Calculated properties

Task: estimate the vdW-DF2 result for SiH(NMe2)3 adsorbed on bare Ir(111) (coverage 0.98 per nm², intact) (remark: at best metastable, as a reacted form is lower in r2SCAN+rVV10).
Answer: shortest H-Ir bond length between adsorbate and surface 1.79 Å